First-principles data

We ran DFT-r2SCAN on LuB6O9(OH)3 (space group R3c) and found that its calculated least direct gap is 6.72 eV. We ran DFT-HSE06 on Cs3PbZn2F9 (space group P-3m1) and found that its calculated least direct gap is 6.42 eV, its calculated band gap with spin-orbit coupling is 5.09 eV and its calculated least direct gap with spin-orbit coupling is 5.69 eV. When BaAl2As2 (space group P2_1/c) is calculated with DFT-HSE06, the calculated least direct gap is 1.68 eV and the calculated band gap with spin-orbit coupling is 1.51 eV. When Mg5Si2O8F2 (space group P21/c) is calculated with DFT-HSE06, the calculated least direct gap is 7.02 eV and the calculated band gap with spin-orbit coupling is 7.02 eV. We ran DFT-HSE06 on Ba2GaAsO (space group P21/m) and found that its calculated least direct gap is 0.49 eV, its calculated band gap with spin-orbit coupling is 0.33 eV and its calculated least direct gap with spin-orbit coupling is 0.49 eV. We ran DFT-HSE06 on δ-zinc dicyanoaurate(I) (space group C2/c) and found that its calculated least direct gap is 3.71 eV, its calculated band gap with spin-orbit coupling is 3.52 eV and its calculated least direct gap with spin-orbit coupling is 3.52 eV. We ran DFT-HSE06 on BaMo6O10 (space group Pnma) and found that its calculated least direct gap is 0.81 eV. We ran DFT-HSE06 on Rb2K2P3 (space group Cmcm) and found that its calculated least direct gap is 0.71 eV.